{"compound": "bare TiN(100)", "system": "surface N atom (bonded to 5 Ti, and to Si of the adsorbate; 0.3 Å above the adsorbate-free surface's top heavy atom) beside intact adsorbed SiMeCl3, coverage 0.86 per nm²", "method": "r2SCAN+rVV10", "remark": "at best metastable, as a reacted form is lower", "d_min(N–Ti) [Å]": 2.25, "longest N-Ti bond distance [Å]": 2.44, "nitrogen–silicon bond distance to the adsorbate [Å]": 1.72}